First-principles data

AsSBr in P2$_1$/m, No. 11, two-dimensional (2D) nanosheet, 1-layer slab; r2SCAN+D3(BJ)-ATM; electron affinity χ: 4.72 eV
WMo$_2$Se$_3$Te$_3$, neutral point defect Se$_{Te}$ (next to 2 Mo and 1 W) in a sheet, 27-site supercell; vdW-DF-C09 (remark: doubtful); electron affinity χ: 3.77 eV
γ-tellurium dioxide, (100) surface plane, 6.4 Å slab; hybrid DFT (HSE06); electron affinity χ: 3.47 eV
zirconium titanate (ZrTiO$_4$) in I4$_1$md, No. 109, (110) surface plane, 9.4 Å slab; DFT-LDA; electron affinity χ: 4.78 eV
Hg$_2$Zn$_3$S$_4$Se in I$\bar{4}$m2, No. 119, (100) surface plane, 7.9 Å slab; DFT-LDA; electron affinity χ: 4.45 eV
In$_2$BPAs$_2$ in Imm2, No. 44, (100) surface plane, 7.6 Å slab; DFT (r2SCAN); electron affinity χ: 4.41 eV
Sr2ZnNAs in P21/m, (100) surface, 19.5 Å film; HSE12s; electron affinity χ: 1.51 eV
InAl$_4$As$_3$Sb$_2$ in Cm, No. 8, (010) surface plane, 8.4 Å slab; hybrid DFT (HSE06); electron affinity χ: 3.94 eV
Pb$_3$Sn$_2$Se$_5$, (010)-cut slab, ~9 Å slab cut parallel to {100} of the cubic parent structure, with Mg occupying the outermost Sn sites; DFT-LDA; electron affinity χ: 4.26 eV
Pb$_2$SnS$_3$ in Immm, No. 71, (100) surface plane, 4.1 Å slab; DFT (PBEsol); electron affinity χ: 3.25 eV
Zn$_2$GeTe$_4$ in I$\bar{4}$2m, No. 121, (101) surface plane, 10.6 Å slab; hybrid DFT (HSE06); electron affinity χ: 3.92 eV
Na2SrCoO4 in I-4, (100) surface, 8.5 Å film; HISS; electron affinity χ: 4.18 eV